| crystal | space group | case | theory | remark | density of states within about 0.4 eV of the Fermi level [states/eV per atom] |
|---|---|---|---|---|---|
| hexagonal AgAuIn$_{4}$ intermetallic | #187 | SL with (m, n) = (3, 3) | r²SCAN+SOC | doubtful: the k-mesh, or the interpolation on it, may be too coarse | 0.308 |
| orthorhombic Ta$_{2}$Zn$_{3}$Pt$_{3}$ intermetallic | #25 | SL with (m, n) = (1, 1) | DFT-PBEsol | - | 0.523 |
| 1T-NbS2 | P-3m1 | - | HSE06+D3(BJ) | - | 0.401 |
| trigonal VS$_{2}$ (vanadium(IV) sulfide) | #164 | - | MS1 | - | 0.585 |